| compound | system | theory | remark | isotropic component of the aluminum-27 hyperfine interaction [MHz] | ²⁷Al dipolar hyperfine coupling b (A∥ = a_iso + 2b) [MHz] |
|---|---|---|---|---|---|
| AlN | lithium–titanium complex (Li(Al)–Ti(Al)), charge +1, spin 1, about C1 symmetry, nucleus: Al with 4 N at 1.87 to 1.89 Å, 1.89 Å from the atom with the most spin | r2SCAN on HSE06 geometries | the ground state is unsure; the isotropic part lacks core polarization | -14.2 | 0.62 |
| θ-Al2O3 | hafnium–silicon complex (Hf(Al)–Si(Al)), charge -1, spin 1/2, on the Al site with 4 O at a mean 1.77 Å and the Al site with 6 O at a mean 1.93 Å, about Cs symmetry, nucleus: Al with 6 O at 1.78 to 1.98 Å, 3.08 Å from the atom with the most spin, mean of 2 alike | DD-PBE0 on HSE06 geometries | the isotropic part lacks core polarization | 43.2 | 1.74 |